Calculations on the Ca-Ga compound Ca<sub>13</sub>Ga<sub>14</sub> [C2/m, #12] with DFT (r2SCAN) yield an electrons per atom (filled shells, Ga 4s) of 1.3, a band centre from the Fermi level (filled shells, Ga 4s) of -6.00 eV, an electrons per atom (filled shells, Ga 4p) of 2.8 and a band centre from the Fermi level (filled shells, Ga 4p) of -2.02 eV.
With r2SCAN+U, we obtain for FeAlIrO<sub>6</sub> (iron aluminum iridium oxide) [P-31c, #163] an electrons per atom (filled shells, Fe 3d) of 5.6, a band centre from the Fermi level (filled shells, Fe 3d) of -6.44 eV, an electrons per atom (filled shells, Al 3p) of 0.6, a band centre from the Fermi level (filled shells, Al 3p) of -5.11 eV, an electrons per atom (filled shells, Ir 5d) of 6.1 and a band centre from the Fermi level (filled shells, Ir 5d) of -5.12 eV.